Computed values

With PBE0-D3(BJ)//ωB97X-D3(BJ), we obtain for the electron-attachment-induced fragmentation of vapor-phase SnH₂F₂ into SnH₂F⁻ and neutral F (remark: not checked against measurements) a 0 K thermochemical limit for the reaction of 2.60 eV.
Calculations on the gas-phase dissociative ionization e⁻ + MeCHO → HCO + CH3⁺ + 2 e⁻ (parent molecule: acetaldehyde) with B2GP-PLYP-D3(BJ)//ωB97X-D3(BJ) (remark: this method's mean absolute error is over its lab check's limit) yield a 0 K thermochemical limit for the reaction of 13.25 eV.